DFT results

1. ordered Sn0.5Ge0.5S2 in P222_1, #17, 2 + 2 superlattice: DFT (PBEsol) formation energy per atom -0.33 eV atom⁻¹
2. D022 niobium trialuminide in I4/mmm, #139: DFT (PBEsol) formation energy per atom -0.43 eV atom⁻¹